First-principles data

amorphous indium-zinc oxide (1:2 In:Zn), In atom (bonded to 6 O; 3.95 Å from the defect) at interstitial H (charge +1; as a hydroxyl; nearest metals Zn at 2.3 Å, Zn at 2.4 Å, In at 2.5 Å, Zn at 2.5 Å and Zn at 2.6 Å) by r2SCAN (remark: not checked against measurements; a learned potential made the glass; without the cell's charged background, about 0.2 eV higher per unit of positive charge; with the core hole its sign may differ) => initial-state In 1s core-level binding energy shift relative to the In average in the defect-free film 0.03 eV, initial-state In 1s core-level binding energy shift relative to the same atom in the defect-free structure 0.07 eV